Calculated properties

Mo2Co [#140] by EAM (force field) => elastic stiffness coefficient c44 131.9 GPa
Ge3C [R3m] by PET-OMAD-S (machine-learned potential) => elastic stiffness coefficient c44 33.31 GPa, Poisson's ratio (Voigt–Reuss–Hill average) 0.302, empirical-model Hv 6.592 GPa
La4Zr2SiO12 [#148] by MACE-MPA-0 (machine-learned potential) => elastic stiffness coefficient c44 66.55 GPa, highest zone-center phonon frequency of the computed cell 709.5 cm^-1, Poisson's ratio (Voigt–Reuss–Hill average) 0.313, longitudinal sound velocity v_l (polycrystalline) 6.183 km/s, aggregate shear-wave velocity V_S 3.225 km/s, Debye temperature (elastic) 457.0 K
Al2NP [R3m] by MACE-MPA-0 (machine-learned potential) => elastic stiffness coefficient c44 54.93 GPa, Poisson's ratio (Voigt–Reuss–Hill average) 0.297, empirical-model Hv 8.020 GPa, longitudinal sound velocity v_l (polycrystalline) 8.246 km/s, aggregate shear-wave velocity V_S 4.427 km/s, Debye temperature (elastic) 594.7 K
Ni5Te8 [P-3m1] by PET-OMat-S (machine-learned potential) => elastic stiffness coefficient c44 27.32 GPa, Poisson's ratio (Voigt–Reuss–Hill average) 0.294
CaPbS2 [R-3m] by PET-OMAD-S (machine-learned potential) => elastic stiffness coefficient c44 46.34 GPa
Mo3CrN4 [#164] by PET-OMat-S (machine-learned potential) => elastic stiffness coefficient c44 203.6 GPa, Poisson's ratio (Voigt–Reuss–Hill average) 0.247, longitudinal sound velocity v_l (polycrystalline) 8.233 km/s, aggregate shear-wave velocity V_S 4.770 km/s, Debye temperature (elastic) 738.9 K
PdAu2Cu5 [P4/mmm] by PET-MAD-S 1.6 (machine-learned potential) => elastic stiffness coefficient c44 68.99 GPa, Poisson's ratio (Voigt–Reuss–Hill average) 0.338
In7P2As5 [#160] by PET-OMat-S (machine-learned potential) => elastic stiffness coefficient c44 23.71 GPa, Poisson's ratio (Voigt–Reuss–Hill average) 0.272, empirical-model Hv 4.119 GPa
HfZr4N5 [I4/m] by PET-OMat-S (machine-learned potential) => elastic stiffness coefficient c44 102.5 GPa
NaLiTaNbO6 [#146] by GGA-PBEsol => elastic stiffness coefficient c44 21.41 GPa, highest zone-center phonon frequency of the computed cell 785.3 cm^-1, mixing energy relative to NaLiNb2O6 and NaLiTa2O6 in the R3 structure 1.028 meV per atom, Poisson's ratio (Voigt–Reuss–Hill average) 0.303, longitudinal sound velocity v_l (polycrystalline) 4.901 km/s, aggregate shear-wave velocity V_S 2.605 km/s
ordered InAs0.8Sb0.2 [#119] by MACE-MPA-0 (machine-learned potential) => elastic stiffness coefficient c44 28.21 GPa, Poisson's ratio (Voigt–Reuss–Hill average) 0.326, empirical-model Hv 2.896 GPa, longitudinal sound velocity v_l (polycrystalline) 3.735 km/s, aggregate shear-wave velocity V_S 1.896 km/s, Debye temperature (elastic) 201.4 K
ScIn3O6 [R3] by GGA-PBE => elastic stiffness coefficient c44 61.07 GPa, Poisson's ratio (Voigt–Reuss–Hill average) 0.322, longitudinal sound velocity v_l (polycrystalline) 6.225 km/s, aggregate shear-wave velocity V_S 3.191 km/s, Debye temperature (elastic) 453.1 K
ZnCd2Mn3Te6 [P312] by SevenNet-l3i5 (machine-learned potential) (remark: not the ground state) => elastic stiffness coefficient c44 5.92 GPa, highest zone-center phonon frequency of the computed cell 153.6 cm^-1
MgHgSeTe [#160] by GGA-PBEsol => elastic stiffness coefficient c44 10.62 GPa, Poisson's ratio (Voigt–Reuss–Hill average) 0.364, longitudinal sound velocity v_l (polycrystalline) 3.206 km/s, aggregate shear-wave velocity V_S 1.481 km/s, Debye temperature (elastic) 158.4 K
ZrMoN2 [#187] by PET-OMat-S (machine-learned potential) => elastic stiffness coefficient c44 156.3 GPa
CdMnTe2 [#164] by MACE-MPA-0 (machine-learned potential) => elastic stiffness coefficient c44 10.92 GPa, Poisson's ratio (Voigt–Reuss–Hill average) 0.385, longitudinal sound velocity v_l (polycrystalline) 3.153 km/s, aggregate shear-wave velocity V_S 1.362 km/s, Debye temperature (elastic) 152.5 K
TiNi3Al2 [#164] by PET-OMat-S (machine-learned potential) => elastic stiffness coefficient c44 53.87 GPa
GeSi2C2Sn [I-4m2] by PET-OMAD-S (machine-learned potential) => elastic stiffness coefficient c44 94.05 GPa, Poisson's ratio (Voigt–Reuss–Hill average) 0.262, empirical-model Hv 10.69 GPa, longitudinal sound velocity v_l (polycrystalline) 6.675 km/s, aggregate shear-wave velocity V_S 3.791 km/s, Debye temperature (elastic) 506.0 K
InAlPAs [#156] by PET-OMat-S (machine-learned potential) => elastic stiffness coefficient c44 27.93 GPa, Poisson's ratio (Voigt–Reuss–Hill average) 0.275, longitudinal sound velocity v_l (polycrystalline) 5.047 km/s, aggregate shear-wave velocity V_S 2.813 km/s, Debye temperature (elastic) 319.3 K
LiSrN [#131] by GGA-PBE => elastic stiffness coefficient c44 23.62 GPa, Poisson's ratio (Voigt–Reuss–Hill average) 0.278, longitudinal sound velocity v_l (polycrystalline) 5.277 km/s, aggregate shear-wave velocity V_S 2.924 km/s, Debye temperature (elastic) 368.6 K
Ba2PtAuAs2 [#187] by PET-MAD-S 1.6 (machine-learned potential) => elastic stiffness coefficient c44 28.00 GPa, Poisson's ratio (Voigt–Reuss–Hill average) 0.282, longitudinal sound velocity v_l (polycrystalline) 3.408 km/s, aggregate shear-wave velocity V_S 1.877 km/s, Debye temperature (elastic) 208.3 K
Ti4NbRu5 [#83] by MACE-MPA-0 (machine-learned potential) => elastic stiffness coefficient c44 75.18 GPa
zinc selenide [#129] by r2SCAN+D4 => elastic stiffness coefficient c44 14.84 GPa